According to r2SCAN+U, Ba2MnTaO6 (I4/mmm, tetragonal) has a vibrational contribution to the free energy at 50 K of 56 meV per atom, a vibrational contribution to the free energy at 100 K of 54 meV per atom, a vibrational contribution to the free energy at 200 K of 43 meV per atom, a vibrational contribution to the free energy at 298 K of 23 meV per atom, a vibrational contribution to the free energy at 600 K of -75 meV per atom and a vibrational contribution to the free energy at 1000 K of -262 meV per atom.